Calculated properties

We ran CCSD(T)//PBE0-D3(BJ) on the gas-phase reaction CF2C(OH)CHC(CF3)OH → CF2CCHC(CF3)O + H2O (remark: the same calculation in ωB97M-V missed its lab check on main-group barriers) and found that its activation enthalpy at 298 K (one step) is 191.3 kJ/mol.
When the gas-phase protolysis Ru(MeCp)2 + HI → Ru(MeCp)I + MeCpH (MeCpH: 1-methylcyclopentadiene) is calculated with r²SCAN-D4//ωB97X-D3(BJ) (remark: the same calculation in ωB97M-V missed its lab check on activation energies; the saddle lies below the separated products), the activation enthalpy at 298 K (from separated reactants, singlet path) is 85.5 kJ/mol.
When the gas-phase oxidative addition WCp2 + SiH2Cl2 → W(SiH2Cl)Cp2Cl is calculated with PBE0-D3(BJ)//ωB97X-D3(BJ) (remark: the same calculation in ωB97M-V missed its lab check on activation energies; strong spin-orbit coupling is left out), the activation enthalpy at 298 K (from separated reactants, triplet path) is -6.3 kJ/mol.
We ran r²SCAN-D4//ωB97X-D3(BJ) on the gas-phase proton-transfer reaction WOF4 + PH3 → WO(PH2)F3 + HF (remark: the same calculation in ωB97M-V missed its lab check on activation energies; the saddle lies below the separated products) and found that its activation enthalpy at 298 K (from separated reactants, singlet path) is 103.2 kJ/mol.